Simulation summary

We ran r²SCAN ΔSCF on r²SCAN+rVV10 geometries on a surface Si atom (bonded to 2 Si and Ge, and to C of the adsorbate; 0.4 Å below the adsorbate-free surface's top heavy atom) beside reacted Pt(MeCp)Me3 (split into C8H13Pt (on Ge and Si) and CH3 (on Si)) on bare Si0.5Ge0.5(100), with buckled dimers (p(2×2)) (coverage 0.82 per nm²) (remark: its lab check passed, but had no case like this; one random arrangement of the alloy; other products may be lower) and found that its Si 2p3/2 binding energy (referenced to the vacuum level of the adsorbate-free surface, calibrated to one measured line) is 104.07 eV, its Si 2p3/2 chemical shift referenced to the substrate's own Si 2p3/2 line is -0.14 eV, its Si 2p3/2 BE shift from the substrate line (initial-state part only) is -0.31 eV and its Si 2p3/2 core-level shift from the substrate line (final-state part only) is 0.17 eV.